When a film with its surfaces parallel to the (11-20) planes of RhKF6 (about 8 Å thick, with chlorine in place of the outermost fluorine) is calculated with DFT-HSE06 (remark: doubtful: a missing or small moment may come from starting with too little spin, or none), the calculated energy gap is 0.8 eV.
When tetragonal Cu2PdSc2 in P4/mbm, tetragonal is calculated with DFT-r2SCAN, the cell length a is 6.909 angstrom and the length of lattice vector c is 3.462 angstrom.
In experiments on undoped SnAg2Te3 (phase not stated), the band gap is 0.08 eV (electrical). We ran DFT-HSE06 on the Sb_Te defect (site 3 of 3) in monoclinic SnAg2Te3 in Cc, monoclinic (doped with 5.56% antimony) and found that its calculated largest energy gap near the Fermi level is 0.281 eV and its calculated HOMO-LUMO energy gap ΔEHL is 0.000 eV.
We ran DFT-PBEsol on the N_S defect in a sheet of ZrS2 (sublattice concentration 1/24) (remark: doubtful) and found that its electron work function is 6.7 eV.
When ScAl3N4 in P-43m is calculated with PET-OMat-S (machine-learned potential), the elastic Debye temperature θD is 741.5 K.
When orthorhombic AuAgBaF12 in Pmm2, orthorhombic is calculated with vdW-DF-cx (remark: doubtful: the cell and its end members may not have kept one structure), the BaAu2F12–BaAg2F12 mixing energy (P-4m2 endmembers as reference) is -3.949 meV atom⁻¹.
We ran PET-OMAD-S (machine-learned potential) on monoclinic Ge9C in Cm, monoclinic (remark: without LO-TO splitting) and found that its maximum zone-center phonon frequency (no LO-TO splitting) is 600 cm^-1.
We ran WC on monoclinic In4AsNSb2 in Pm, monoclinic and found that its calculated energy gap is 0.0 eV.